| compound | symmetry | system | expt. | method | remark | result |
|---|---|---|---|---|---|---|
| Nb | - | (111) film, about 8 Å thick, with Ag for the outermost Nb | - | r²SCAN | - | electron work function 4.11 eV |
| CrMn2O6 | - | atomically thin sheet | - | WC | doubtful: it includes the strain energy of another functional's geometry | ΔEf -1.70 eV atom⁻¹ |
| Cs2CdHgCl6 | Fm-3m | - | - | r²SCAN | doubtful: it includes the strain energy of another functional's geometry | formation energy referenced to the Pm-3m phases of CsCdCl3 and CsHgCl3 2.443 meV/atom |
| (11-20)-oriented α-sodium metaaluminate surface | R-3m | 4.3 Å film | - | optB86b-vdW | - | conduction band minimum below the vacuum level 2.63 eV |
| trigonal MgCd3S2Se2 | P3m1 | Cu_Mg center, 1 in 4 | - | vdW-DF-C09 | doubtful: the moment doesn't fit the electron count, so bands are partly filled on this k-mesh | total magnetic moment per cell 0.556 μB; highest spin magnetic moment among all atomic sites 0.192 μB |
| Ta3In | Fm-3m | - | - | PBE | - | ΔEf 0.23 eV atom⁻¹ |
| monoclinic ZrPt2Se3Te3 | Cm | - | - | rev-vdW-DF2 | - | mean density of states in a window of roughly ±0.2 eV centred on EF 0.271 states/eV per atom |
| (010)-oriented orthorhombic molybdenum diphosphide surface | Cmc21 | 11.2 Å film | - | r²SCAN | doubtful: it includes the strain energy of another functional's geometry | surface energy 1.36 J m-2 |
| rhombohedral Mg2SSe | R3m | - | - | HSE03 | - | computed max. energy gap near EF 3.495 eV; computed ε(lowest unoccupied) − ε(highest occupied) 3.495 eV |
| hexagonal NbWC2 | P-6m2 | neutral W_Nb center, 32-atom cell, from the pure elements | - | PBEsol | - | energy of formation 1.40 eV |
| RbSrCO3F | - | (11-20) film, about 8 Å thick | - | LAK | - | computed direct gap Eg,dir 4.049 eV |
| MgZnIn4O8 | F-43m | - | - | AM05 | - | transverse sound velocity vt of the polycrystalline aggregate 3.041 km/s; elastic-constant Debye temperature TD 430.3 K |
| Ga2AlPAs2 | I-4m2 | neutral Al-on-P antisite, under +2% of biaxial strain in the (001) plane (on the ordered crystal's own axes), 30-atom cell, from the pure elements | - | PBE | - | energy of formation 2.39 eV |
| rhombohedral GeTiO3 | R-3 | atomically thin sheet, 1 layer | - | rev-vdW-DF2 | - | cleavage energy 0.19 J m-2 |
| (110)-oriented SC16 gallium(III) arsenide surface | - | 12.2 Å film | GaAs (F-43m): ionisation energy = 5.56 eV ((110) face) | HSE06 | - | ionization potential 4.92 eV |
| (100)-oriented trirutile-type MgBi2O6 surface | - | 4.9 Å film | - | PBEsol | - | ionization potential 7.78 eV |
| orthorhombic TaNbB4 | Immm | - | - | SevenNet-l3i5 (machine-learned potential) | - | transverse sound velocity vt of the polycrystalline aggregate 3.997 km/s; elastic-constant Debye temperature TD 630.3 K |
| trigonal Li3Cl2Br | P3m1 | Te_Br center (site 2 of 2), 1 in 8 | - | LDA | doubtful: it includes the strain energy of another functional's geometry | substitutional energy 3.62 eV |
| (10-10)-oriented NiAs-type chromium monoantimonide surface | - | 3.4 Å film | - | PBE | - | mean density of states in a window of roughly ±0.2 eV centred on EF 0.931 states/eV per atom; spin polarization near the Fermi level 29.78 %; highest spin magnetic moment among all atomic sites 3.694 μB |
| orthorhombic Cd4STe2Se | Pmm2 | - | - | PBEsol | doubtful: it includes the strain energy of another functional's geometry | formation energy referenced to the Pmm2 phases of Cd4SSe3 and Cd4STe3 11.55 meV/atom |
| monoclinic Cd4ZnSeS4 | Cm | - | - | Stillinger-Weber (force field) | - | modulus of rigidity (Hill average) 35.30 GPa; Young's modulus (Voigt–Reuss–Hill average) 88.97 GPa; ω_max(Γ) of the simulation cell 424.4 1/cm; formation energy referenced to the Cm phases of Cd4ZnS5 and Cd4ZnSe5 1.836 meV/atom; Poisson's ratio (Hill) 0.260; isotropic aggregate VP 4.694 km/s |
| (001)-oriented monoclinic MoCrSiGe surface | P21 | 14.5 Å film | - | PBE | - | electron work function 4.19 eV |
| trigonal Ga3Sc2AlP5N | P31m | - | - | PBEsol | doubtful: the gap is so narrow that the bands may be inverted | hole effective mass (harmonic mean over directions) 2.894 m_0 |
| tetragonal YLuN2 | P4/mmm | - | - | PBE | - | crystal density 8.638 g/cm^3; mean nearest-neighbor separation 2.412 Å; Y–neighbour distance averaged over the 6 closest atoms 2.412 Å; Lu–neighbour distance averaged over the 6 closest atoms 2.412 Å |